Q: What does HSEsol give for the (101) surface of Ag$_5$MgSc$_4$ in P4/mmm (9.8 Å slab)?
A: The calculated VBM–CBM gap is 0.0 eV.

Q: What does HSE give for the (101) surface of AgNiPt$_4$ in P4/mmm (8.0 Å slab)?
A: The calculated VBM–CBM gap is 0.0 eV.